First-principles data

We ran RPBE//r2SCAN+rVV10 on the reaction Ni(dmap)2 → Ni(dmap)* + dmap* (Ni(dmap)2 = bis(1-dimethylamino-2-propoxo)nickel) on clean Ru(0001) surface (surface cell area 1.57 nm²) (remark: not checked against measurements) and found that its annealed-surface reaction energy, separated reactants to adsorbed products is -0.73 eV. When the reaction C4H12NOSi* + H* → C4H13NOSi at a full inhibitor layer of bis(dimethylamino)dimethylsilane (bound by SiMe2(NMe2)2 + H* → SiC4H12N* + C2H7N; 2.8 per nm²) on wurtzite-type CoO(0001) surface with a bridging OH coverage of 5.7 nm⁻² (model of the native oxide of Co) (surface cell area 1.40 nm²) is calculated with transition-state theory on r2SCAN+rVV10 (remark: this method missed its lab check on layers' densities and losses), the Arrhenius activation energy for product desorption into the gas phase at 250 °C is 1.06 eV, the log₁₀ of the Arrhenius prefactor for desorption of the gaseous reaction product, in s⁻¹, at 250 °C is 19.3 and the lg(k_des/s⁻¹) for gaseous product desorption, T = 250 °C is 9.1. We ran transition-state theory on optB88-vdW//r2SCAN+rVV10 on the reaction RuCpEt(CO)2 → Ru(C5H5)(CO)2* + Et* (RuCpEt(CO)2 = dicarbonyl(cyclopentadienyl)(ethyl)ruthenium) at a full inhibitor layer of acetic acid (bound by AcOH → C2H3O2* + ½ H2; 5.6 per nm²), less one molecule per cell, on clean (100) surface of TiN (A = 1.78 nm², P = 10 Pa) (remark: not checked against measurements; the product can fall back, so it assumes a further step that takes 1 s; with estimated vibrations) and found that its log10 of the net turnover frequency in s⁻¹ at 150 °C, neglecting competing reactions is -10.8, its log10 of the net turnover frequency in s⁻¹ at 250 °C, neglecting competing reactions is -10.6 and its log10 of the net turnover frequency in s⁻¹ at 350 °C, neglecting competing reactions is -11.3. We ran transition-state theory on optB88-vdW//r2SCAN+rVV10 on the reaction [C4H9S]* + MoO2Cl2 → Cl* + [C4H9S]MoO2Cl at a full inhibitor layer of butanethiol (bound by BuSH → C4H9S* + ½ H2; 6.5 per nm²), less one molecule per cell, on clean (110) surface of NiAl (A = 0.92 nm², P = 10 Pa) (remark: not checked against measurements; from a constrained structure, not a true saddle; the adsorbed precursor is ionized, so this holds only at about one per cell; the products lie above the transition state; the reference layer relaxed to a lower form; the top may be a constrained point on the way into the layer; with estimated vibrations) and found that its Arrhenius parameter Ea for the rate constant from the adsorbed state at 400 °C is 0.06 eV and its common logarithm of the forward reaction rate coefficient (per second, from the adsorbed state) at 400 °C is 11.1. When the reaction C8H18O3P* + H2O → OctPO3H2 + OH* at a full inhibitor layer of octylphosphonic acid (bound by OctPO3H2 + OH* → PC8H17O3* + H* + H2O; 5.0 per nm²) on non-crystalline HfO2 with 6.7 surface OH groups per square nanometer (A = 1.19 nm², P = 10 Pa) is calculated with transition-state theory on HSE06-D3(BJ)//r2SCAN+rVV10 (remark: r2SCAN+rVV10 missed its lab check on layers' densities and losses; one patch of a glass that a learned potential made; other bonds change too; with estimated vibrations), the Arrhenius activation energy for product desorption into the gas phase at 250 °C is 1.36 eV and the lg(k_des/s⁻¹) for gaseous product desorption, T = 250 °C is 9.3. We ran transition-state theory on r2SCAN+rVV10 on the reaction Zr(NMe2)4 → C8H23N4Zr* + H* (by C-H scission; Zr(NMe2)4 = tetrakis(dimethylamido)zirconium) at a full inhibitor layer of aniline (bound by aniline → C6H6N* + ½ H2; 2.7 per nm²), less one molecule per cell, on clean W(110) surface (A = 1.48 nm², P = 10 Pa) (remark: not checked against measurements; assumes that the H is carried off; its electronic state is in doubt; with estimated vibrations) and found that its log10 of the net turnover frequency in s⁻¹ at 150 °C, neglecting competing reactions is -0.9, its log10 of the net turnover frequency in s⁻¹ at 250 °C, neglecting competing reactions is -2.1 and its log10 of the net turnover frequency in s⁻¹ at 350 °C, neglecting competing reactions is -2.9. We ran transition-state theory on optB88-vdW//r2SCAN+rVV10 on the reaction O-H* + HfCl4 → O-HfCl3* + HCl on hydroxylated (0001) surface of hexagonal La2O3 with 10.0 OH groups per nm² (A = 1.20 nm², P = 10 Pa) (remark: r2SCAN+rVV10 missed its lab check on sticking probabilities; a higher saddle may lie on the way; includes a rearrangement of the surface; other bonds change too; the saddle may be that of another motion; the slab has a lower form; the surface has many forms, and lower ones may exist) and found that its log10 of the net turnover frequency in s⁻¹ at 150 °C, neglecting competing reactions is -1.6, its log10 of the net turnover frequency in s⁻¹ at 250 °C, neglecting competing reactions is 1.7 and its log10 of the net turnover frequency in s⁻¹ at 350 °C, neglecting competing reactions is 3.7. When the reaction C8H18O3P* + H2O → OctPO3H2 + OH* at a full inhibitor layer of octylphosphonic acid (bound by OctPO3H2 + NH2* → PC8H18O3* + NH3; 4.3 per nm²) on amorphous Si3N4 with 4.3 NH2 and 4.3 NH per nm² (1.16 nm² cell) is calculated with r2SCAN+rVV10 (remark: its edge-sharing tetrahedra may be unusually reactive; one patch of a glass that a learned potential made; the slab has a lower form), the H-N distance of the bond formed in the reaction, in the product geometry is 1.01 Å and the O-Si distance of the bond formed in the reaction, in the product geometry is 1.63 Å. We ran r2SCAN+rVV10 on tetrakis(dimethylamido)zirconium adsorbed on a full inhibitor layer of acetic acid (bound by AcOH + OH* → C2H3O2* + H2O; 4.5 per nm²) on hydroxylated m-ZrO2(-111) surface (4.5 bridging OH/nm²) (surface cell area 1.33 nm²) (remark: not checked against measurements) and found that its molecular adsorption energy (negative if bound) is -1.02 eV. We ran transition-state theory on r2SCAN+rVV10 on the reaction CoCp(CO)2 → Co(C5H5)(CO)* + CO* (CoCp(CO)2 = dicarbonyl(cyclopentadienyl)cobalt) at a full inhibitor layer of (dimethylamino)trimethylsilane (bound by SiMe3(NMe2) → SiC5H14N* + ½ H2; 2.0 per nm²) on bare Co(0001) (1.47 nm² cell, gas at 10 Pa) (remark: not checked against measurements; from a constrained structure, not a true saddle; the product can fall back, so it assumes a further step that takes 1 s; with estimated vibrations) and found that its log10 of the net turnover frequency in s⁻¹ at 150 °C, neglecting competing reactions is 2.4, its log10 of the net turnover frequency in s⁻¹ at 250 °C, neglecting competing reactions is 2.0 and its log10 of the net turnover frequency in s⁻¹ at 350 °C, neglecting competing reactions is 1.4. We ran rev-vdW-DF2//r2SCAN+rVV10 on the reaction C5H7O2* + H2O → Hacac + OH* at a full inhibitor layer of acetylacetone (enol) (bound by Hacac + OH* → C5H7O2* + H2O; 3.6 per nm²) on non-crystalline Al2O3 with 7.2 surface OH groups per square nanometer (surface cell area 1.11 nm²) (remark: r2SCAN+rVV10 missed its lab check on layers' densities and losses; one patch of a glass that a learned potential made; the gaseous product is hardly bound there; the slab has a lower form) and found that its energy change of reaction from isolated reactants to adsorbed products is 0.42 eV. When the reaction Hf(OiPr)4 → C12H27HfO4* + H* (by C-H scission; Hf(OiPr)4 = tetraisopropoxohafnium) at a full inhibitor layer of acetic acid (bound by AcOH → C2H3O2* + ½ H2; 6.7 per nm²), less one molecule per cell, on clean Cu(111) surface (A = 1.48 nm², P = 10 Pa) is calculated with transition-state theory on r2SCAN+rVV10 (remark: not checked against measurements; assumes that the H is carried off; the inhibitors move aside, over an unknown barrier; with estimated vibrations), the log10 of the net turnover frequency in s⁻¹ at 150 °C, neglecting competing reactions is 0.8, the log10 of the net turnover frequency in s⁻¹ at 250 °C, neglecting competing reactions is -0.1 and the log10 of the net turnover frequency in s⁻¹ at 350 °C, neglecting competing reactions is -0.6. We ran transition-state theory on optB88-vdW//r2SCAN+rVV10 on the reaction C6H15O3Si* + H2O → Si(nPr)(OMe)3 + OH* at a full inhibitor layer of trimethoxy(propyl)silane (bound by Si(nPr)(OMe)3 → SiC6H15O3* + ½ H2; 1.8 per nm²) on bare Pt(111) (1.67 nm² cell, gas at 10 Pa) (remark: r2SCAN+rVV10 missed its lab check on layers' densities and losses) and found that its Arrhenius parameter Ea for the rate constant from the adsorbed state at 250 °C is 1.52 eV, its common logarithm of the forward reaction rate coefficient (per second, from the adsorbed state) at 250 °C is -2.4, its log10 of the back-reaction rate constant in s⁻¹ at 250 °C is 3.6, its Arrhenius activation energy for product desorption into the gas phase at 250 °C is 1.37 eV, its lg(k_des/s⁻¹) for gaseous product desorption, T = 250 °C is 5.8 and its log10 of the reactive sticking probability at 250 °C is -14.1. When Co(CO)3(NO) adsorbed on amorphous SiO2 with 4.1 OH per nm² (1.45 nm² cell) is calculated with r2SCAN+rVV10 (remark: one patch of a glass that a learned potential made; the slab has a lower form), the shortest distance from the molecule's O to the surface's H is 1.90 Å and the Bader charge of the adsorbate is 0.01 e. We ran r2SCAN+rVV10 on the reaction Hf(MeCp)2Me2 → C14H19Hf* + H* (by C-H scission; Hf(MeCp)2Me2 = dimethylbis(methylcyclopentadienyl)hafnium) on clean (001) surface of C54-TiSi2 (surface cell area 1.57 nm²) (remark: this method missed its lab check on barriers; includes a rearrangement of the surface; the slab has a lower form) and found that its activation barrier relative to the adsorbed state is 0.93 eV. When the reaction Mo(PhEt)(PhEt·H)* + H2 → MoH(PhEt)(PhEt·H)* + H* (with that H on an atom that held the fragment) on amorphous TiO2 with 4.1 OH per nm², carrying the product of O-H* + Mo(PhEt)2 → O-Mo(PhEt)(PhEt·H)* (1.46 nm² cell, gas at 10 Pa) is calculated with transition-state theory on HSE06-D3(BJ)//r2SCAN+rVV10 (remark: not checked against measurements; a lower path may exist; one patch of a glass that a learned potential made; the precursor's own reaction is doubtful; with estimated vibrations), the common logarithm of the forward reaction rate coefficient (per second, from the adsorbed state) at 250 °C is -1.5.